Calculated properties

compound  space group  system  theory  surface energy [J/m2]
Sr3LaCu2Al2O10  P21  (10-1) surface  r2SCAN  1.21